Simulation summary

[r2SCAN + T-matrix and Boltzmann transport] β-Si₃N₄ (P6₃/m, #176), point defect La_Si, charge -1, La relaxed off the site, like an interstitial beside a vacancy, no free-carrier scattering, 1e20 defects/cm³, averaged over directions (remark: this method missed its lab check on dopants that give free carriers; the defect's scattering is probably a little low; this method makes the pure crystal's conductivity far too high; a defect's relative effect may be much too large): κ_L reduction at 300 K = 73 %
[r2SCAN + Boltzmann transport with a constant mean free path] Hf-Pd-In compound Hf₂Pd₂In (P4/mbm, #127), r2SCAN structure (remark: not checked against measurements): transverse orbital magnetoresistance Δρ/ρ at Bλ = 100 T nm (averaged over three axes) = 1.6 %, transverse orbital magnetoresistance Δρ/ρ at Bλ = 1000 T nm (averaged over three axes) = 43 %, longitudinal orbital magnetoresistance Δρ/ρ at Bℓ = 100 T nm, averaged over three axes = 1.5 %, longitudinal orbital magnetoresistance Δρ/ρ at Bℓ = 1000 T nm, averaged over three axes = 30 %
[r2SCAN+rVV10] otherwise H-covered Si(001) with a (2×1) reconstruction, reaction Br* + H* → HBr(g) (recombinative desorption) at the two atoms of one dimer (Si-Br and Si-H), 2.36 nm² cell: change in activation barrier due to zero-point energy = -0.09 eV, ZPE correction to the reaction energy, with separated products as the final state = -0.09 eV
[transition-state theory on r2SCAN+rVV10] a-SiO₂ slab with 4.1 surface OH per nm², reaction [C4H7O2]* + Ru(EtCp)2 → EtCp* + [C4H7O2]Ru(EtCp) (Ru(EtCp)2 = bis(ethylcyclopentadienyl)ruthenium) at a full inhibitor layer of butanoic acid (bound by nPrCOOH + OH* → C4H7O2* + H2O; 3.4 per nm²), less one molecule per cell,, 1.45 nm² cell, gas at 10 Pa (remark: not checked against measurements; from a constrained structure, not a true saddle; one patch of a glass that a learned potential made; the slab has a lower form; with estimated vibrations): base-10 logarithm of the per-site net rate in s⁻¹ at 150 °C, assuming no competing reactions = -42.9, base-10 logarithm of the per-site net rate in s⁻¹ at 250 °C, assuming no competing reactions = -35.3, base-10 logarithm of the per-site net rate in s⁻¹ at 350 °C, assuming no competing reactions = -30.1
[rev-vdW-DF2 on r2SCAN+rVV10 geometries] single Li adatom on free-standing pristine monolayer h-BN under 2% biaxial tensile strain (remark: not checked against measurements): barrier to cross the sheet from its landing position = 6.12 eV
[harmonic transition-state theory on optB88-vdW//rev-vdW-DF2] reaction MoH2(EtCp)2* → MoH2(EtCp)* + (EtCp)* on Mo(110) (remark: the same calculation in rev-vdW-DF2 missed its lab check on barriers; it probably has a faster way to split): log10(k_f/s⁻¹) at 200 °C = 9.7, log10(k_f/s⁻¹) at 300 °C = 10.2, log10(k_f/s⁻¹) at 400 °C = 10.6, log10 of the reverse rate constant in s⁻¹ at 300 °C, per site at unit coverages = 6.0, log10 of the reaction probability per incident gas molecule at 300 °C = 0.0
[PBEsol ΔSCF on r2SCAN+rVV10 geometries] amorphous InGaZnO₄ surface with OH at an areal density of 6.9 nm⁻², surface O atom (bonded to Ga and In, and to In of the adsorbate; 0.5 Å below the adsorbate-free surface's top heavy atom) beside the adsorbed product of the step O-In(acac)2* + H2O → O-In(OH)(acac)* + Hacac (earlier: In(acac)3 binds at O-H and loses acac as Hacac), coverage 0.86 per nm² (remark: its lab check passed, but had no case like this; one small patch, and a learned potential made the glass; the surface is metastable, as it has a lower form; the product may have lower forms): O 1s binding energy (referenced to the vacuum level of the adsorbate-free surface, calibrated to one measured line) = 534.92 eV, O 1s binding energy shift relative to the substrate peak = 0.28 eV
[RPBE ΔSCF on r2SCAN+rVV10 geometries] uncovered (0001) face of ruthenium, N atom (in C8H24N4Ta; bonded to 2 C and Ta; N-C 1.44 Å, N-Ta 2.07 Å) of reacted Ta(NMe2)5 (split into C8H24N4Ta (on Ru) and C2H6N (on Ru)), coverage 0.99 per nm² (remark: its lab check passed, but had no case like this; other products may be lower; the hole is probably overscreened in this small cell; a charge-transfer final state, so the main line may lie higher): N 1s BE (vs. E_F, one-point calibration to experiment) = 397.98 eV
[HSE06 ΔSCF on r2SCAN+rVV10 geometries] surface-hydroxylated m-HfO₂(1̄11) (2.3 OH_t and 2.3 OH_br per nm²), O atom (bonded to C and Hf) of intact adsorbed Hf(OMe)4, coverage 0.76 per nm² (remark: its lab check passed, but had no case like this; a bond of the surface opens): O 1s binding energy (referenced to the vacuum level of the adsorbate-free surface, calibrated to one measured line) = 536.53 eV, O 1s binding energy shift relative to the substrate peak = 1.34 eV
[DFT (r2SCAN)] interstitial H near the interface of pseudomorphic Si on Si0.75Ge0.25(001), 8.2 Å into the Si0.75Ge0.25 from interface 1, bonded to 2 Si at charge +1, bonded to 1 Si at charge -1 (remark: one site in one model; the same calculation in HSE06 missed its lab check): effective electron correlation energy, U_eff, of the defect in charge state 0 = -0.29 eV
[RPBE] an O vacancy near the interface of orthorhombic Hf0.5Zr0.5O2(100) on amorphous SiO2, 5.0 Å into the amorphous SiO2 from interface 1, total charge 0, reaction: Si-Si + H2O → Si-OH + H-Si (remark: one path at one site in one model; may include a change elsewhere in the stack; the products have a lower arrangement; not checked against measurements): energy change from the isolated neutral site and gaseous H₂O to the final state = -0.96 eV
[HSE06 on r2SCAN+rVV10 geometries] antipolar orthorhombic Hf₀.₅Zr₀.₅O₂ (Pbca) with 3.12 cat.% Y, 3.12 cat.% Gd and charge-compensating oxygen vacancies (1.56% of O sites), stress-free, one quasi-random Hf15Zr15YGdO63 cell (remark: not checked against measurements): relative energy with respect to the ferroelectric Pca2_1 phase = -6.6 meV per formula unit
[DFT (r2SCAN)] amorphous phase of In-Ga-Zn-O with 2:1:1 cation stoichiometry, Ga atom (bonded to 4 O; 2.37 Å from the defect) at interstitial H (charge -1; as a hydroxyl; nearest metals Ga at 2.4 Å, Zn at 2.5 Å, In at 2.6 Å, Zn at 2.7 Å and Ga at 3.1 Å) (remark: such values missed their lab check; a learned potential made the glass; metals trap two of the electrons, and in HSE06 such forms are almost never as stable as charge +1; includes a lasting rearrangement of the glass): ⁷¹Ga quadrupole coupling C_Q (eQV_zz/h) = -15.3 MHz, EFG asymmetry parameter η = 0.47
[PBEsol on rescaled r2SCAN geometries (VASP)] SiC (P6₃mc, #186), sulfur occupying the carbon site at a fault with the (4,1) stacking sequence on the (0001) plane, 4H polytype, Zhdanov numbers counted towards the Si face, charge 0 (remark: not checked against measurements; the charge may not stay on the guest; a lower structure may be missing): E_seg (site nearest the SF plane vs. bulk h site, negative = bound) = -0.890 eV, minimum segregation energy near the stacking fault (bulk h-site reference, negative for binding) = -0.899 eV
[hybrid DFT (HSE06)] tetragonal rutile SnO₂, point defect Co_Sn: shortest Co–O separation, defect charge -2 = 2.08 Å, displacement of Co from the lattice site in charge state -2 = 0.00 Å
[r2SCAN+rVV10] acetone adsorbed on hydroxylated monoclinic ZrO2(-111), with 4.5 bridging OH per nm², coverage 0.75 per nm², intact (remark: a bond of the surface opens): deformation energy of the substrate = 2.22 eV, deformation energy of the adsorbate = 1.96 eV, adsorbate-surface interaction energy relative to the deformed fragments = -5.53 eV, nonlocal dispersion component of E_ads = -0.34 eV
[scalar-relativistic PBE0] isolated neutral Te–Lu atom pair, lowest electronic state found, relative to the separate atoms (remark: not checked against measurements): E_int at R = 1.5 Å = 37.01 eV, E_int at R = 1.6 Å = 24.65 eV, E_int at R = 1.8 Å = 9.383 eV, E_int at R = 2 Å = 1.676 eV, E_int at R = 2.2 Å = -2.058 eV, E_int at R = 2.4 Å = -3.620 eV
[DFT-PBEsol] Bi-doped monoclinic HfO₂ (P21/c) with Bi on 12.5% of cation sites and charge-compensating vacancies on 3.12% of O sites, stress-free, one quasi-random Hf28Bi4O62 cell (remark: not checked against measurements): shortest pseudocubic lattice parameter = 5.177 Å, median of the three pseudocubic lattice parameters = 5.193 Å, maximum pseudocubic lattice parameter = 5.382 Å
[r2SCAN-D4//ωB97X-D3(BJ)] gas-phase dissociative electron attachment e⁻ + ZnMe(Me-amd) → ZnMe⁻ + Me-amd, Me-amd: N,N'-dimethylacetamidinato (remark: not checked against measurements): 0 K thermochemical threshold energy = 2.73 eV
[ωB97M-V//ωB97X-D3(BJ)] the gas-phase dissociation BFCl2 → BFCl + Cl (remark: not checked against measurements): bond cleavage energy at 0 K = 5.25 eV
[r2SCAN ΔSCF] alpha-Al₂O₃, (N_O + Va_O) complex, charge +3, atom: O with 1 N at 1.56 Å and 2 Al at 1.88 Å, 1.6 Å from the defect (remark: such values missed their lab check): O 1s core-level shift relative to the perfect crystal = 2.13 eV, initial-state O 1s binding-energy shift with respect to the pristine crystal = 2.67 eV, final-state contribution to the O 1s core-level shift relative to the perfect crystal = -0.54 eV
[ωB97M-V//PBE0-D3(BJ)] gaseous MoF2(OH)3: ground-state spin multiplicity, M = 2S + 1 = 2
[ωB97M-V//ωB97X-D3(BJ)] gaseous Sn(OH)2, name: dihydroxotin: Sn(5p) character of the attached electron's orbital at the anion's equilibrium geometry = 90 %, O(2p) character of the attached electron's orbital at the anion's equilibrium geometry = 7 %, root-mean-square radius of the excess electron's orbital at the optimized anion geometry = 2.2 Å
[detailed balance with unit sticking on optB88-vdW//rev-vdW-DF2] AlCpI2 adsorbed on Al/Sc-terminated Al3Sc(111) (remark: the same calculation in rev-vdW-DF2 missed its lab check on binding energies): log10(k_d/s⁻¹) for desorption at 200 °C = -9.1, log10(k_d/s⁻¹) for desorption at 300 °C = -4.5, log10(k_d/s⁻¹) for desorption at 400 °C = -1.3
[LAK on r2SCAN geometries] amorphous phase of In-Ga-Zn-O with 2:1:3 cation stoichiometry, Zn atom (bonded to 4 O; 3.69 Å from the defect) at an O vacancy holding one H (charge +1; as H on metal; the missing O was bonded to 2 In, 1 Ga and 1 Zn; nearest metals In at 2.1 Å, In at 2.3 Å, Ga at 2.3 Å, Zn at 3.0 Å and Zn at 3.4 Å) (remark: such values missed their lab check; a learned potential made the glass; the sign means little, as η is near 1): ⁶⁷Zn quadrupole coupling C_Q (eQV_zz/h) = 13.3 MHz
[hybrid DFT (HSE06)] F on O's site in amorphous In-Ga-Zn oxide (In:Ga:Zn = 1:1:2), mean over sites, Fermi level at the conduction band minimum, against ½F2 and ½O2 (remark: a learned potential made the glass; not checked against measurements; some of its traps are shallow in r2SCAN, and may ionise in a larger cell): formation energy in charge state -1 = 0.46 eV
[PBE0-D3(BJ)//ωB97X-D3(BJ)] gaseous H2CS, name: thioformaldehyde (remark: not checked against measurements): EA (vertical) = 0.40 eV, adiabatic electron affinity E_ea = 0.66 eV, anion vertical detachment energy = 0.79 eV
[r2SCAN with semicore states] amorphous phase of In-Ga-Zn-O with 5:1:3 cation stoichiometry, In atom (bonded to 6 O at 2.13 to 2.34 Å) (the lower in coupling of 2 such), defect-free, quenched sample 2 (remark: such values missed their lab check, which had only other elements; a learned potential made the glass): quadrupole coupling constant C_Q of ¹¹⁵In = -140 MHz
[transition-state theory on rev-vdW-DF2//r2SCAN+rVV10 (no better than guessing on published processes)] bare Ru(0001) surface relative to amorphous HfO₂ with 6.7 OH nm⁻², initial uptake of trichloro(cyclopentadienyl)hafnium after the inhibitor bis(dimethylamino)dimethylsilane (100 Pa; a full layer wherever it stays), precursor at 10 Pa (remark: this method missed its lab check on sticking probabilities; first steps on ideal surfaces, not a film's selectivity; one patch of a glass that a learned potential made; this approach missed its lab check on selectivity; uptake on HfO2 is rough; uptake on Ru(0001) may be too high): log10 of the Ru(0001)/HfO₂ uptake rate ratio at 150 °C = -0.2, log10 of the Ru(0001)/HfO₂ uptake rate ratio at 250 °C = -0.6, log10 of the Ru(0001)/HfO₂ uptake rate ratio at 350 °C = -0.9
[hybrid DFT (HSE06)] hafnon (HfSiO₄), point defect Va_O, in its lowest form at each charge (remark: not checked against measurements): relaxation volume in charge state 0 = -3.3 Å³, dE_f/dε for biaxial strain in the (001) plane, tension positive, q = 0 = 47 meV/%, strain sensitivity of the defect formation energy under [100] uniaxial tensile stress, signed minimum over orientations (q = 0) = 17 meV/%, strain sensitivity of the defect formation energy under [100] uniaxial tensile stress, signed maximum over orientations (q = 0) = 28 meV/%
[transition-state theory with Eckart tunneling on CCSD(T)//ωB97X-D3(BJ)] gas-phase reaction SiH₂Cl₂ + HCOOH → SiHCl₂OCHO + H₂ (remark: the same calculation in ωB97M-V missed its lab check on rates): base-10 logarithm of the limiting high-pressure rate constant k_∞ in cm³ molecule⁻¹ s⁻¹ at 100 °C = -28.4, base-10 logarithm of the limiting high-pressure rate constant k_∞ in cm³ molecule⁻¹ s⁻¹ at 200 °C = -25.5, base-10 logarithm of the limiting high-pressure rate constant k_∞ in cm³ molecule⁻¹ s⁻¹ at 300 °C = -23.7, base-10 logarithm of the limiting high-pressure rate constant k_∞ in cm³ molecule⁻¹ s⁻¹ at 400 °C = -22.3
[DFT (r2SCAN)] ZrO₂ + 3.12 at.% Be (cation basis), orthorhombic Pbca, antipolar, with 1.56% of O sites empty to balance the dopant charge, stress-free, one quasi-random Zr31BeO63 cell (remark: not checked against measurements): shortest pseudocubic lattice parameter = 5.033 Å, median of the three pseudocubic lattice parameters = 5.110 Å, maximum pseudocubic lattice parameter = 5.278 Å